{"compound": "Li-Cd-Bi compound LiCdBi", "space_group": "F-43m, No. 216", "method": "HSEsol", "calculated band gap [eV]": 0.00}
{"compound": "PbGe5C2", "space_group": "Pmm2", "method": "DFT (PBEsol)", "calculated band gap [eV]": 0.00}
{"compound": "Mo-Ni-Al compound MoNi2Al", "space_group": "P4/mmm, No. 123", "system": "+4.5% shear strain between [110] and [001]", "method": "hybrid DFT (HSE06)", "calculated band gap [eV]": 0.00}
{"compound": "Cs2SCl6", "space_group": "Fm-3m", "method": "hybrid DFT (HSE06)", "calculated band gap [eV]": 3.04}
{"compound": "L10 NiFe", "space_group": "P4/mmm", "method": "DFT (PBEsol)", "calculated band gap [eV]": 0.00}
{"compound": "gallium scandium indium nitride GaScInN3", "space_group": "Imm2, No. 44", "method": "mBEEF", "calculated band gap [eV]": 1.54}
{"compound": "Rb2BiSbO4", "space_group": "C2, No. 5", "system": "-3% uniaxial strain along [100]", "method": "RS-DDH+SOC", "calculated band gap [eV]": 3.85}
{"compound": "Lu4S3O4", "space_group": "Amm2, No. 38", "method": "B1WC", "calculated band gap [eV]": 3.02}
{"compound": "VRu3", "space_group": "Pmm2", "method": "TPSS", "calculated band gap [eV]": 0.00}
{"compound": "Nb8Ir", "space_group": "I4/mmm", "method": "hybrid DFT (HSE06)", "calculated band gap [eV]": 0.00}
{"compound": "La-Ag-Zn compound LaAgZn2", "space_group": "F-43m, No. 216", "system": "on the lattice of ScAgZn2", "method": "hybrid DFT (HSE06)", "calculated band gap [eV]": 0.00}
{"compound": "Al2SiSe", "space_group": "I-42d, No. 122", "method": "hybrid DFT (HSE06)", "calculated band gap [eV]": 1.80}
{"compound": "hafnium vanadium iodide HfVI6", "space_group": "C2/m, No. 12", "system": "-0.75% biaxial strain in the (0001) plane", "method": "HSEsol", "calculated band gap [eV]": 2.35}
{"compound": "lutetium vanadium oxide LuVO4", "space_group": "I41/a, No. 88", "system": "on the lattice of ScVO4", "experiment": "unstrained LuVO4 (I41/amd): band gap = 3.8 eV (single crystal)", "method": "hybrid DFT (HSE06)", "calculated band gap [eV]": 4.24}
{"compound": "TiSi3C4", "space_group": "R3m, No. 160", "method": "HSEsol", "calculated band gap [eV]": 1.75}
{"compound": "Mg6TiO8", "space_group": "Fm-3m", "system": "-0.75% uniaxial strain along [001]", "method": "DFT (LDA)", "calculated band gap [eV]": 3.66}